DFT results

Within PBE0-D3(BJ) on r2SCAN+rVV10 geometries, the reaction B-N + HCl → B-Cl + H-N of one molecule with one B-N bond in sp²-bonded amorphous BN (one bond selected for low product energy, r = 1.51 Å, CN(attacked B) = 3 N, CN(leaving N) = 3 B, angles to the bond at the leaving atom 105° and 135°) (remark: the glass is a bond-switching model; the molecule splits at another bond first) is found to have a calculated cell bandgap at the Γ point after the reaction of 4.35 eV. Within PBE0-D3(BJ) on r2SCAN+rVV10 geometries, the reaction Si-CH3 + H2S → Si-SH + CH4 of one molecule with one Si-CH3 bond in porous organosilica glass (SiCOH) with Me/Si = 2/3 (simulation cell: Si$_{27}$C$_{18}$O$_{45}$H$_{54}$) (at one 1.84 Å bond picked as typical, with the attacked Si bonded to O at 1.62, O at 1.62, O at 1.64 and C at 1.84 Å, and the leaving C to H at 1.09, H at 1.09, H at 1.10 and Si at 1.84 Å at angles of 111°, 111° and 111° to the bond) (remark: the glass is a bond-switching model) is found to have a calculated Γ-point band gap of the cell before the molecule is introduced of 7.82 eV, a calculated Γ-point band gap of the supercell in the pre-reaction complex of 6.43 eV, a calculated Γ-point band gap of the cell at the transition state of 5.71 eV and a calculated cell bandgap at the Γ point after the reaction of 6.66 eV.